Computed values

CdPbI4 (space group C2/m), sheet, 2 layers by rVV10 => electron affinity 4.31 eV
(11-20) SnSrTeO6 surface (space group P312), 8.0 Å film by HSE06 => electron affinity 4.45 eV
(1 0 0) RaLi2GeSe4 surface (space group I-42m), 10.5 Å film by PBEsol => electron affinity 4.10 eV
(11-20) Zn2SrP2 surface (space group P-3m1), 8.1 Å film by r2SCAN => electron affinity 2.40 eV
ZrS2I2, Br on the I site (Br_I) in a sheet, 1 in 12 by HSE06 => electron affinity 4.35 eV
(1 0 1) ordered Ba2As0.5P0.5 surface (space group P4/mmm), 8.8 Å film by PBEsol => electron affinity 1.79 eV
(0 1 0) Cu2LiCsBr4 surface (space group I222), 12.5 Å film by PBEsol => electron affinity 2.86 eV
(0 1 0) Mg2SrO3 surface (space group Immm), 8.3 Å film by PBEsol => electron affinity 1.80 eV
(0 1 0) Ca6SeTe5 surface (space group C2/m), 19.8 Å film by r2SCAN => electron affinity 2.90 eV
(0 1 0) Zn3Sr2O5 surface (space group Immm), 8.4 Å film by HSE12s => electron affinity 2.28 eV
(1 0 0) matlockite-type BaFI surface (space group P4/nmm), 6.9 Å film by HSE06@PBE => electron affinity 1.37 eV
(0 1 0) Ga3In2N3As2 surface (space group Cm), 7.2 Å film by vdW-DF2 => electron affinity 4.71 eV